Calculated properties

| crystal | symmetry | system | functional | remark | result |
|---|---|---|---|---|---|
| triclinic In2Al2PSb3 | P1, no. 1 | Sn at the Sb position (site 2 of 3), 1 in 12 | r2SCAN meta-GGA | - | substitution energy E_sub 1.18 eV |
| CsGaSe2 | C2/c | - | HSE06 hybrid DFT | - | volume per atom 36.0 Å^3/atom |
| hexagonal zirconium titanium tungsten silicide (Zr3TiWSi3) | P-6c2, no. 188 | Hf at the Zr position, 1 in 12 | r2SCAN meta-GGA | - | density of states within about 0.4 eV of the Fermi energy 0.555 states/eV per atom |
| Mo3MnAl2C2 | P3m1 | - | PET-OMat-S (machine-learned potential) | - | enthalpy of formation -0.20 eV/atom |
| tetragonal Gd2O2Te (101) | I4/mmm, no. 139 | 3.7 Å film | PBEsol+SOC | - | net magnetic moment μ 2.78 μB per atom |
| orthorhombic Rb2Hg4ScAlTe8 | P222, no. 16 | - | vdW-DF2 | - | me* 0.27 m_0 |
| rhombohedral Sr-Mg-Zn-In compound SrMg2Zn2In2 | R-3m, no. 166 | - | PET-MAD-S 1.6 (machine-learned potential) | - | B0 45 GPa |
| trigonal Y-Zn-Ag compound Y3ZnAg2 | P-3m1, no. 164 | - | r2SCAN meta-GGA | - | density of states within about 0.4 eV of the Fermi energy 0.697 states/eV per atom; energy of mixing ΔE_mix (reference states: YAg and YZn, both in space group Pm-3m) -0.027 meV per atom |
| rhombohedral Sc-Hf-Al compound Sc4HfAl2 (10-11) | R-3m, no. 166 | 12.3 Å film | PET-OMAD-S (machine-learned potential) | - | surface energy σ 1.47 J/m^2 |
| tetragonal Ti-W-Co compound Ti4WCo3 (110) | P4/mmm, no. 123 | 8.5 Å film | BEEF-vdW | - | vacuum work function 4.41 eV |
| orthorhombic IrSi (010) | - | 4.9 Å film | r²SCAN+SOC | doubtful: it includes the strain energy of another functional's geometry | surface energy σ 2.10 J/m^2 |
| Mn3Ge | Pm-3m | (311) surface, 6.5 Å film | optPBE-vdW | doubtful | density of states within about 0.2 eV of the Fermi energy 0.918 states/eV per atom; spin polarisation in the vicinity of the Fermi level 0.59 %; maximum spin magnetic moment on a single atom 3.057 Bohr magnetons |
| rhombohedral palladium gold bismuth antimonide (Pd3AuBi2Sb6) | R-3, no. 148 | neutral Bi antisite on the Au site, 48-atom cell | r2SCAN meta-GGA | - | density of states within about 0.4 eV of the Fermi energy 0.399 states/eV per atom |
| tetragonal Ta-Ru-Rh-Ga compound TaRuRhGa (100) | I-4m2, no. 119 | 8.2 Å film | r2SCAN meta-GGA | - | average nearest-neighbour interatomic distance 2.613 Å; slab thickness between the outermost nuclei 6.540 Å; shortest nearest-neighbor distance 2.579 Å |
| monoclinic molybdenum rhenium sulfide (MoReS4) | Pm, no. 6 | freestanding sheet, 1 layer | HSEsol | - | EA 4.28 eV |
| orthorhombic HfTi2SiO8 | Cmm2, no. 35 | vanadium at the Ti position (site 2 of 2), 1 in 4 | r²SCAN+rVV10 | - | substitution energy E_sub 2.21 eV |